Computed values

| formula | space group | system | method | remark | result |
|---|---|---|---|---|---|
| α-cristobalite SiO2(101) slab with single (Q3) silanols at a coverage of 4.9 nm⁻² | - | O atom (in C13H17HfO4; bonded to C and O; one of 2 alike) of the adsorbed product of the step O-Hf(MeCp)2(OMe)* + O3 → O-Hf(MeCp)(OMe)(MeCpO3)* (earlier: Hf(MeCp)2Me(OMe) binds at O-H and loses Me as CH4), surface coverage 0.61 nm⁻² | r²SCAN on r²SCAN+rVV10 geometries | the product may have lower forms; less sure, as electrons probably drifted into a level that the hole pulls down | final-state Bader charge of O, including the core-hole charge -0.31 e; change in adsorbate Bader electron population from the ground state to the core-hole state (overestimates electron transfer) 0.07 |
| wurtzite ZnO | P63mc | Na on Zn's site next to a vacancy of O, charge +1 | r2SCAN meta-GGA | - | q_Bader(O) averaged over 3 atoms 3.4 Å from the defect center -1.26 e; q_Bader(Zn) averaged over 2 atoms 3.4 Å from the defect center 1.27 e; q_Bader(O) averaged over 2 atoms 3.8 Å from the defect center -1.27 e; Bader partial charge q on one oxygen atom lying 4.0 Å from the defect center -1.26 e; Bader partial charge q on one oxygen atom lying 4.1 Å from the defect center -1.26 e |